With PBEsol, we obtain for TmCd (Pm-3m) (constrained to the TmZn lattice) a mean Fermi velocity of 0.879 10⁵ m/s, a spin polarisation near the Fermi level of -85.76 % and a largest spin moment on one atom of 1.308 μB.

With GW (G0W0@PBE), we obtain for YTaO4 (P-4m2) a theoretical band gap of 3.81 eV. Measurements on YTaO4 (phase not stated) find an optical gap of 5.0 eV (luminescence excitation spectrum).

With PBE+U, we obtain for BiNiO2F2 (C2/c) a formation energy of -1.78 eV/atom.

Calculations on TiWAgCu2 (I4mm) with LAK yield a formation energy of 0.33 eV/atom.